- initially bare MgO(100), after replacing 5.7 O per nm² by 2 F each, simulation cell with a 1.41 nm² cross-section parallel to the surface: r2SCAN+rVV10 (remark: a rebuilt layer, which a real surface needn't reach; from a provisional projection) ⟨ICOHP⟩ of F–Mg bonds, added F bound to 3 Mg -1.22 eV, mean ICOBI per F–Mg bond, added F with 3 Mg neighbours 0.10